DFT-r2SCAN predicts that cubic Ga4Ru4La3 in I-43m, #217 has a reflectance (450 nm) of 51 %, a reflectance (550 nm) of 45 %, a reflectance (633 nm) of 45 % and a reflectance (650 nm) of 45 %.